LiNi<sub>4</sub>Sb<sub>12</sub> in Im-3, No. 204
functional: DFT (r2SCAN)
theoretical density: 7.20 g cm⁻³
energy above the lowest-energy combination of other phases: 50 meV atom⁻¹
crystal binding energy relative to isolated atoms: 3.11 eV per atom
total density of states (TDOS) at E<sub>F</sub>: 0.56 per eV per atom

Y<sub>3</sub>Ni<sub>3</sub>Ga<sub>8</sub> in Cm, No. 8
functional: DFT (PBEsol)
theoretical density: 7.06 g cm⁻³
total density of states (TDOS) at E<sub>F</sub>: 0.47 per eV per atom

TiSnO4 in Cmmm
functional: DFT (r2SCAN)
theoretical density: 5.66 g cm⁻³
energy above the lowest-energy combination of other phases: 24 meV atom⁻¹

PdSeS in P2<sub>1</sub>2<sub>1</sub>2<sub>1</sub>, No. 19
functional: vdW-DF3-opt2
theoretical density: 5.95 g cm⁻³
energy above the lowest-energy combination of other phases: 35 meV atom⁻¹
total density of states (TDOS) at E<sub>F</sub>: 0.11 per eV per atom

Fe<sub>5</sub>Si in P-3m1, No. 164
functional: DFT (r2SCAN)
theoretical density: 7.42 g cm⁻³
energy above the lowest-energy combination of other phases: 1 meV atom⁻¹
crystal binding energy relative to isolated atoms: 4.82 eV per atom
total density of states (TDOS) at E<sub>F</sub>: 0.64 per eV per atom

BaIn2Te2S2 in Cccm
functional: r²SCAN+rVV10
theoretical density: 4.88 g cm⁻³
energy above the lowest-energy combination of other phases: 46 meV atom⁻¹
crystal binding energy relative to isolated atoms: 3.77 eV per atom

zincblende HgSe in F-43m, No. 216
functional: r²SCAN+rVV10
theoretical density: 8.00 g cm⁻³
energy above the lowest-energy combination of other phases: 24 meV atom⁻¹
crystal binding energy relative to isolated atoms: 1.95 eV per atom
total density of states (TDOS) at E<sub>F</sub>: 0.01 per eV per atom
expt.: density 8.25 g/cm³ (300 K), cohesive energy 80 kcal/mol

Cu<sub>8</sub>Ag in Immm, No. 71
functional: DFT (r2SCAN)
theoretical density: 9.37 g cm⁻³
energy above the lowest-energy combination of other phases: 45 meV atom⁻¹
crystal binding energy relative to isolated atoms: 3.74 eV per atom
total density of states (TDOS) at E<sub>F</sub>: 0.28 per eV per atom